Simulation summary

| formula | space group | theory | ΔHf [eV atom⁻¹] |
|---|---|---|---|
| titanium(III) sulfide | Cmc21 | r2SCAN+rVV10 | -1.63 |
| Rb2CrSe2 | Immm | hybrid DFT (HSE06) | -1.10 |
| Hf3P4 | C2/m | r2SCAN+rVV10 | -1.02 |
| dysprosium zirconium nitride (DyZr3N2) | P21/c | DFT (r2SCAN) | -1.31 |